Computed values

Within DFT-HSE06, an O vacancy with added H and F near the interface of amorphous Al2O3 on β-Ga2O3(-201) (a-Al2O3 side of interface 1, d = 1.1 Å) (remark: one site in one model; a lower structure may be missing; its depth differs with its charge; not checked against measurements) is found to have a passivation reaction energy (negative if exothermic) exchanging atoms with H2 molecules and F2 molecules (Fermi level at mid-gap of β-Ga2O3) of -6.14 eV and a passivation reaction energy (negative if exothermic) from HF (Fermi level at mid-gap of β-Ga2O3) of -3.24 eV.